Ba2HfMnO6 (Fm-3m) / HISS (remark: not the ground state) / lowest optical phonon at the zone centre (negative if imaginary) 138.3 cm⁻¹
SrCa2O3 (Immm, No. 71) / SevenNet-0 (machine-learned potential) / lowest optical phonon at the zone centre (negative if imaginary) -167.2 cm⁻¹
BiSeBr (P21/m), +3.38% shear strain between [010] and [100] / DFT (LDA) / lowest optical phonon at the zone centre (negative if imaginary) 28.77 cm⁻¹
Ag2CdHfS2Te2 (Fmm2, No. 42) / DFT (r2SCAN) / lowest optical phonon at the zone centre (negative if imaginary) 29.33 cm⁻¹